Calculations on BiYLa2Te2 (Imm2, No. 44) with AM05 yield a density of states within about 0.2 eV of the Fermi level of 0.581 states/eV per atom. With SCAN, we obtain for W5TiN6 (P3m1) a density of states within about 0.4 eV of the Fermi level of 0.555 states/eV per atom. Calculations on C16H8F6O6S2 (P-1, No. 2) (under 1.5 GPa pressure) with N12 (remark: doubtful) yield a mean electron mass of 2.71 electron masses. Calculations on Ga4LaCa (F-43m, No. 216) with mBEEF yield a volume of 21 Å³ per atom. Calculations on InMn2Ta (P4/mmm, No. 123) (opposite spins on successive (001) layers) with GGA-PBEsol yield a net moment of 0.0 μB per atom. With r²SCAN, we obtain for ordered Sn0.125Ge0.625Si0.25 (Pmm2, No. 25) a lattice constant a of 4.048 Å, a lattice constant b of 8.089 Å, a lattice constant c of 5.727 Å, a density of 4.764 g/cm³ and a mean distance to the nearest neighbour of 2.425 Å. Calculations on Ti2Al5 (R-3m) with TASK yield a density of states within about 0.2 eV of the Fermi level of 0.515 states/eV per atom. Calculations on BiInRbH (R3m, No. 160) with GGA-PBEsol yield a shear modulus (Hill average) of 10.92 GPa, a Young's modulus (Hill average) of 27.78 GPa, an elastic constant C11 of 43.87 GPa, an elastic constant C12 of 20.66 GPa, an elastic constant C13 of 8.20 GPa and an elastic constant C33 of 28.99 GPa. Calculations on Sc6As4TeS (C2/m) (+2% uniaxial strain along [001]) with r²SCAN+D3(BJ)-ATM yield a calculated band gap of 0.0 eV. Calculations on WRbCsO4 (I-4, No. 82) with HSE yield a volume of 31 Å³ per atom. With r²SCAN, we obtain for Pb3SSe2 (P-3m1, No. 164) (-1.5% (0001) biaxial strain) a lowest optical phonon at the zone centre (negative if imaginary) of 27.97 cm⁻¹. Calculations on C3H3BrO2 (Cmc21) (at 4 GPa) with OFR2 yield a hole mass (harmonic mean over directions) of 3.048 m_e and a median energy of the optical transitions of 8.128 eV.